First-principles data

formula & space group & system & method & remark & result \\
\hline
2H-aluminum nitride & - & rhenium substituting for aluminum, charge +2, 2 unpaired electrons, no free-carrier scattering, 1e20 defects/cm³, averaged over directions & r2SCAN + T-matrix and Boltzmann transport & this method missed its lab check on dopants that give free carriers; the defect's scattering is probably a little low; leaves out scattering by the defect's spin or reorientation & κ$_{ph}$ at 300 K for a 20 nm phonon-boundary scattering length 27.2 W m-1 K-1; κ$_{ph}$ at 300 K for a 100 nm phonon-boundary scattering length 52.2 W m-1 K-1; κ$_{ph}$ at 300 K for a 1000 nm phonon-boundary scattering length 73.4 W m-1 K-1 \\
scandium trialuminide (Al$_{3}$Sc) & Pm-3m, No. 221 & rhodium diffusion by exchange with a vacancy, on Al's site, paired with a vacancy of Al & RPBE on r2SCAN geometries & not checked against measurements; activation energies built on it missed their lab check & barrier to long-range 3D migration 1.46 eV; highest transition-state energy among the impurity hops, referenced to the ground-state impurity–vacancy complex 1.46 eV \\
splitting of a free SiH$_{2}$I molecule into neutral SiH$_{2}$ and I fragments & - & - & r2SCAN-D4//ωB97X-D3(BJ) & not checked against measurements & energy required to break the bond at T = 0 K 2.65 eV \\
wurtzite GaN & P63mc & Cu on Ga's site, in its lowest form at each charge & r²SCAN & not checked against measurements & lowest diagonal component of the elastic dipole tensor in its principal axes, for charge state +1 and a Fermi level at the valence band edge (positive if it swells the crystal) -1.2 eV; intermediate principal component of the defect elastic dipole in charge state +1, Fermi energy at the valence-band maximum, positive for a defect that expands the host 1.2 eV; largest principal value of the elastic dipole tensor in charge state +1 with the Fermi level at the VBM (positive for lattice expansion) 1.2 eV \\
NbAu2 & P6/mmm & averaged over orientations, single crystal with fully diffuse surfaces & RPBE + a Boltzmann size-effect model & not checked against measurements; its bulk resistivity comes from a calculation that missed its lab check; the lattice has imaginary phonons at 295 K in one or more functionals & resistivity of a 5 nm wide square wire at 295 K 75.8 micro-ohm cm; resistivity of a 10 nm wide square wire at 295 K 50.7 micro-ohm cm; resistivity of a 20 nm wide square wire at 295 K 38.1 micro-ohm cm; resistivity of a 50 nm wide square wire at 295 K 30.9 micro-ohm cm \\
added hydrogen atom in amorphous TiN & - & in one cell, at the most stable site, with nearby atoms Ti 1.91, Ti 1.93, Ti 2.02, Ti 2.02 Å away, without zero-point energy & r²SCAN & not checked against measurements; a learned potential made the glass & incorporation energy per atom at the most stable site (H$_{2}$ gas reference) -0.72 eV \\
CH$_{3}$/CoSi(100) with mixed Co/Si termination & - & - & rev-vdW-DF2 & - & change in zero-point energy upon adsorption 0.15 eV; Bader net charge Q$_{ads}$ -0.63 e; Δφ on adsorption at 1.17 nm² per adsorbate -0.23 eV; wavenumber of the stiffest harmonic adsorbate mode 3035 1/cm \\
CH$_{3}$OH* fragmentation step giving CH$_{3}$* + OH* on an Ru(10-11) slab & - & - & r2SCAN+rVV10//rev-vdW-DF2 & not checked against measurements & energy change of the surface reaction, each species adsorbed on its own -1.57 eV \\